Computed values

We ran HSE06 on MgRh2Se4 (Fd-3m) and found that its calculated min. direct gap is 1.77 eV.

When CoCrB2O6 (C2/c) is calculated with r2SCAN+U, the magnetic moment is 0.00 μ_B/atom.

We ran r2SCAN+rVV10 on AlSiHSe (P-3m1) and found that its bulk modulus K is 26 GPa.

We ran r²SCAN on ordered Hf0.5Zr0.5N (P6_3/mmc) and found that its V/N is 11.9 Å³/atom.

We ran HSE06+D3 on KZnInAs2 (Pnma) and found that its V/N is 24.1 Å³/atom.

We ran r2SCAN+U on KNi4O8 (I4/m) and found that its heat of formation is -0.95 eV atom⁻¹.

When Sn(C2H6)(HF)2F2·2H2O (P1) is calculated with r2SCAN+rVV10, the shear modulus G is 5 GPa and the Young's modulus (Y) is 13 GPa.

We ran r2SCAN+rVV10 on the (11-1) surface of Tl2SrSb4Si4O20 (Pc) (remark: perhaps lowered by a distortion) and found that its surface energy γ is 1.41 J/m2.

When Li3AgPb2Te4 (P3m1) is calculated with HSE06, the calculated min. direct gap is 1.72 eV.

We ran r2SCAN+U on BaLaMoTcO6 (Pc) and found that its magnetic moment is 0.00 μ_B/atom.

When Au2SbAsTe2 (P2_1/c) is calculated with r2SCAN+rVV10, the shear modulus G is 24 GPa and the Young's modulus (Y) is 59 GPa.

When the (0 4 1) surface plane of DyGaSn (Cmcm) is calculated with r²SCAN, the surface energy γ is 0.72 J/m2.

We ran r2SCAN+rVV10 on Pb2Se5 (C2) and found that its calculated density is 6.73 g/cm³, its formation energy with respect to competing phases is 43 meV per atom and its E_coh per atom is 3.16 eV atom⁻¹.

We ran r2SCAN+DMFT at 600 K with a fixed double counting, paramagnetic, with an assumed rate for phonons on Mn3As (I-4) (double counting: fixed, bands: r2scan, kelvin: 600) and found that its electrical resistivity at 600 K from dynamical mean-field theory is 238 μΩ-cm and its thermopower S (DMFT, PM phase, 600 K) is -7 μV K⁻¹.

When Lu2Br5F (C2) (temperature: 300, mass of: F, mass: 126.9) is calculated with Boltzmann equation in PET-MAD, on a structure that the potential relaxed and DFT didn't, with F's mass set to 126.9, the coherence fraction κ_C/κ_L at 300 K (MLIP, BTE, one element's mass changed) is 14.94 %, the relative contribution of four-phonon processes to the scattering of heat-carrying modes at 300 K, from the Boltzmann transport equation with a machine-learned potential and one element's atomic mass modified is 22.7 %, the Λ_50 at 300 K (phonon BTE, MLIP, mass of one element changed) is 25.8 nm, the a-axis phonon thermal conductivity κ_ph at T = 300 K (Boltzmann transport, machine-learned force field, one element's mass artificially changed) is 0.62 W m⁻¹ K⁻¹, the κ_L along b at 300 K (BTE, MLIP, one element's mass modified) is 0.54 W m⁻¹ K⁻¹ and the lattice thermal conductivity along the c axis at 300 K (BTE, machine-learning potential) with the atomic mass of one element changed is 0.54 W m⁻¹ K⁻¹.

When titanium monoxide (P-6m2) is calculated with r2SCAN+U, the shear modulus G is 187 GPa and the Young's modulus (Y) is 448 GPa.